Simulation summary

r2SCAN+rVV10 shifted to the HSE06 gap gives C12H10N4 (P21/c) a principal refractive index at 589 nm (18° from a) of 1.58, a RI at 589 nm (along b) of 1.99 and a refractive index n for 589 nm light polarised at 18° to the c axis of 2.33.
DFT (r2SCAN) gives Sr2(SeO4)F2 (C2/c) a modulus of rigidity of 21.7 GPa, a Young modulus of 58.9 GPa, a Poisson's ratio of 0.36, a ρ of 4.53 g/cm^3, a B of 68.8 GPa and a universal anisotropy index A^U of 4.3.
DFT (r2SCAN) predicts that CaIrPdGe2 (I-4m2) has a total DOS at the Fermi energy calculated with SOC of 0.54 per eV per atom.
DFT (r2SCAN) predicts that CaYRhPt (F-43m) has a reflectivity for light of wavelength 450 nm of 47 %, a reflectivity for light of wavelength 550 nm of 53 %, a reflectivity for light of wavelength 633 nm of 61 % and a reflectivity for light of wavelength 650 nm of 64 %.
DFT (r2SCAN) predicts that CsMgH3 (R-3m) has a number of electrons in occupied 5p states per Cs atom of 6.0, an occupied Cs 5p band center relative to the valence band maximum of -7.52 eV, a number of electrons in occupied 1s states per H atom of 1.7 and an occupied H 1s band center relative to the valence band maximum of -1.45 eV.
DFT (r2SCAN) gives Hf5Co4 (C2/m) a g(EF) of 0.76 per eV per atom.
DFT (r2SCAN) gives KMoO2(PO4) (Fddd) a stiffness coefficient c44 of 14.1 GPa, a stiffness coefficient c55 of 40.7 GPa and a stiffness coefficient c66 of 16.5 GPa.
DFT (r2SCAN) gives RbPdH2 (Cmcm) a CIELAB lightness of 52, a colour parameter a* of 1, a CIELAB yellow-blue coordinate b* of 5 and a chroma C* of 5.
DFT (r2SCAN) predicts that VW3B4 (Pmm2) has a number of electrons in occupied 3d states per V atom of 3.9, an occupied V 3d band centre relative to EF of -2.86 eV, a number of electrons in occupied 5d states per W atom of 4.9, an occupied W 5d band centre relative to EF of -4.29 eV, a number of electrons in occupied 2p states per B atom of 2.6 and an occupied B 2p band centre relative to EF of -5.87 eV.
DFT (r2SCAN) gives Au6GaGe (P-1) a total DOS at the Fermi energy calculated with SOC of 0.26 per eV per atom.
r2SCAN+rVV10 gives C12H19N3O5 (C2) an energy spacing of the two uppermost valence bands of 0.03 eV.
r2SCAN+U predicts that Cs3MoF6 (I4/mmm) has a calculated Eg^dir of 3.11 eV.
DFT (r2SCAN) gives Hf3NiCu2Zn3 (P-62m) an intraband plasma frequency of 3.59 eV, a root-mean-square Fermi velocity of 3.35 ×10⁵ m/s, a figure of merit ρ0λ of 13.8 ×10⁻¹⁶ Ω m², a plasma frequency along the direction where it is lowest of 2.34 eV, a largest principal value of ωp of 5.26 eV and a resistivity × MFP along the best axis of 6.25 ×10⁻¹⁶ Ω m².
DFT (r2SCAN) predicts that Y2Pt9Ge (P4/mmm) has a stiffness coefficient c11 of 248 GPa, a stiffness coefficient c12 of 170 GPa, a stiffness coefficient c13 of 170 GPa, a stiffness coefficient c33 of 264 GPa, a stiffness coefficient c44 of 82.3 GPa and a stiffness coefficient c66 of 75.6 GPa.
r2SCAN+U gives CrSn2F11 (Iba2) a total magnetic moment per atom of 0.21 μB per atom.
r2SCAN+U shifted to the HSE06 gap gives MnScO3 (P21/c) a calculated offset of the absorption onset above the band gap of 0.06 eV, a lowest photon energy with direct absorption coefficient α_dir ≥ 10 μm⁻¹ of 3.31 eV, a direct absorption coefficient at 589 nm of 0.00 per μm and an ideal PCE at 0.5 μm absorber thickness (direct transitions only) of 12.1 %.